Calculated properties

* MnPBr in Pca21, #29, FM state: AM05 (remark: doubtful: it includes the strain energy of another functional's geometry) formation energy -0.09 eV/atom
* TaNbN2 in P3m1, #156: PET-MAD-S 1.6 (machine-learned potential) formation energy -0.93 eV/atom
* WRuIr2O8 in Cmmm: r2SCAN (remark: doubtful: it includes the strain energy of another functional's geometry) formation energy -1.34 eV/atom
* Mg2HfZrO6 in I4/m, #87: SevenNet-0 (machine-learned potential) formation energy -2.80 eV/atom
* Hf3C2 in P63/mmc, #194: PBEsol formation energy -0.77 eV/atom
* TaVO5 in Cmmm: PBEsol formation energy -2.46 eV/atom
* TiCrC2 in R-3m: PBE (remark: doubtful: it includes the strain energy of another functional's geometry) formation energy -0.39 eV/atom
* Hf2ZrNbO8 in Pmm2, #25: MACE-MPA-0 (machine-learned potential) formation energy -3.34 eV/atom
* Rb4MoS4 in P-43m: PBEsol formation energy -0.87 eV/atom
* Cs2BrI in P4/mmm: PBE formation energy -1.74 eV/atom
* PbSi3Ge4 in Pmm2, #25: PBE (remark: doubtful: it includes the strain energy of another functional's geometry) formation energy 0.14 eV/atom
* iron telluride in P63/mmc, #194: MACE-MPA-0 (machine-learned potential) (remark: not the ground state; doubtful: it relaxed to a cell whose proportions differ from the given one's by over 8%) formation energy 0.04 eV/atom